With RPBE ΔSCF on r2SCAN+rVV10 geometries, we obtain for a surface Pt atom (bonded to 9 Pt, and to O of the adsorbate; 0.1 Å above the adsorbate-free surface's top heavy atom; one of 3 alike) beside intact adsorbed RuO4 on bare Pt(111) (coverage 0.94 per nm²) (remark: its lab check passed, but had no case like this) a binding energy of the Pt 4f7/2 photoemission line (zero at the Fermi level, calibrated using one measured line) of 71.31 eV and a Pt 4f7/2 core-level shift with respect to the substrate line of 0.25 eV.